Compound, Space group, System, Functional, Remark, εs, experiment
ScSb2O4Cl, "P4/mmm, #123", -, DFT-PBEsol, -, 31.7, -
CsBiTe2, "R3m, #160", -, DFT-PBEsol, doubtful, 27.4, -
InSc3O6, "Cm, #8", -, DFT-PBEsol, -, 19.4, -
Al4PAs3, "Amm2, #38", -, DFT-PBEsol, doubtful, 11.3, -
RbLiAg2Se2, "C2/m, #12", -, DFT-PBEsol, -, 9.0, -
InGa3Al2N6, "C222, #21", -2% (001) biaxial strain, DFT-PBEsol, -, 10.1, -
wurtzite aluminium phosphide, -, -1.5% (0001) biaxial strain, DFT (LDA), -, 10.5, "unstrained AlP (zincblende, F-43m): static permittivity = 9.8 (298 K)"
Ca4BiSe2Cl, "I4/mmm, #139", -, DFT-PBEsol, doubtful, 16.1, -
LiLa2AgO2S2, "P-4m2, #115", -, DFT-PBEsol, -, 19.3, -
NaBa2O6Cl, "Fm-3m, #225", -, DFT-PBEsol, doubtful, 12.2, -
Cd4BeS5, I-4m2, -, DFT-PBEsol, doubtful, 9.9, -
Cu3VSSe3, "R3m, #160", -, DFT-PBEsol, -, 9.0, -
GaAl2P3, P3m1, -, DFT-PBEsol, -, 11.2, -
HfZrO4 (hafnium zirconate), "Cmmm, #65", -, DFT-PBEsol, -, 30.3, "Hf0.5Zr0.5O2 (alloy, mixed orthorhombic/tetragonal): static permittivity = 61 (298 K, 10 nm ALD film, oxygen-deficient (0.1 s ozone dose), 1 kHz, zero bias, small-signal capacitance)"
RbCuMgS2, "Cmme, #67", -, DFT-PBEsol, -, 11.4, -
PbN3Br, "P21/m, #11", -, DFT-PBEsol, -, 38.6, -